| Crystal | Space group | Theory | Remark | E_f [eV per atom] |
|---|---|---|---|---|
| Cd4Co | Ibam | HSE | doubtful: it includes the strain energy of another functional's geometry | 0.16 |
| MoPtCo | Cmmm | HSE | - | 0.21 |
| Ti2CoPt2CuAl2 | P-4m2 | GGA-PBEsol | not the ground state | -0.72 |
| CsNa2PSe4 | I-42m | r²SCAN | - | -0.95 |
| Y2Ga2Ge2N | I4/mmm | TPSS | doubtful: it includes the strain energy of another functional's geometry | -0.59 |
| Zr5Al3C | P63/mcm | PET-OMAD-S (machine-learned potential) | - | -0.54 |
| ordered Ta0.5Nb0.5Co2 | P-3m1 | r2SCAN+rVV10 | doubtful: it includes the strain energy of another functional's geometry | -0.10 |
| UPtP2 | P4/nmm | rMS-RPBEl | doubtful: it includes the strain energy of another functional's geometry | -0.66 |
| C26H12Cl4GaTe14 | P21/m | PET-OMAD-S (machine-learned potential) | doubtful: it includes the strain energy of another functional's geometry | 0.32 |
| InMnGaF6 | P312 | MS2 | - | -2.21 |
| Au3Ag4 | Immm | SevenNet-l3i5 (machine-learned potential) | - | -0.05 |
| La3RhAl3Sn2 | P-62m | r²SCAN | - | -0.79 |
| PbHgSi2P4 | I-4 | SOGGA11 | doubtful: it includes the strain energy of another functional's geometry | -0.02 |
| MnIrP | P-62m | LDA | doubtful: it includes the strain energy of another functional's geometry | -0.35 |
| Ge3Pb8C | P3m1 | HSE | doubtful: it includes the strain energy of another functional's geometry | 0.55 |
| Cd2Al2Te5 | P-3m1 | r²SCAN | doubtful: it includes the strain energy of another functional's geometry | -0.47 |